Computed values

* Pt2ZnAg (P4/mmm, no. 123), Zn_{Pt}⁰ center, 32-atom cell, chemical potentials of the pure elements: PET-OMat-S (machine-learned potential) formation enthalpy -0.5 eV
* MoIr (P-6m2, no. 187), N_{i}⁰ center, 36-atom simulation cell, Mo-rich chemical potentials: GGA-PBEsol formation enthalpy 1.4 eV
* Al3P2As (C222), neutral As-on-Al antisite (next to 2 As and 2 P), 24-atom cell, from the pure elements: SevenNet-0 (machine-learned potential) formation enthalpy 1.6 eV
* In2GaPAs2 (P3m1), neutral As-on-P antisite, 24-atom cell, from the pure elements: PET-MAD-S 1.6 (machine-learned potential) formation enthalpy -0.1 eV